Calculated properties

formula	symmetry	system	method	theoretical electronic band gap [eV]
MgCdZn2Te3S	Cm	-	GW (G0W0 from r²SCAN)	2.2
lanthanum tin nitride (La$_{2}$SnN)	#166	lattice fixed to that of Y$_{2}$SnN	HSE06	0.0